Calculated properties

[r2SCAN with semicore states] amorphous InGaZnO4, Ga atom (bonded to 4 O at 1.83 to 1.94 Å), defect-free, quenched sample 5 (remark: such values missed their lab check; a learned potential made the glass): quadrupole coupling C_Q of ⁷¹Ga = 20.7 MHz